First-principles data

transition-state theory on ωB97M-V//r²SCAN+rVV10 predicts that Hf(NO3)4 adsorbed on model native oxide of W: a-WO3, 4.1 OH nm⁻² (10 Pa gas pressure, 1.46 nm² cell) (remark: not checked against measurements; one patch of a glass that a learned potential made) has a log10(equilibrium coverage) of the molecularly adsorbed species at 250 °C, as a fraction of sites and with reactions neglected of -2.5.